Compound & Space group & System & Method & Remark & Relaxed work of separation (both faces together) [J/m²] \\
\hline
Ir & Fm-3m & cleavage along a (111) plane doped with W at Ir sites, 1 W per 4 primitive in-plane unit cells (planar density 3.91 × 10¹⁴ cm⁻²), electrically neutral cell, fracture plane between layers initially 2.22 Å apart & RPBE on rescaled r2SCAN geometries & not checked against measurements & 4.45 \\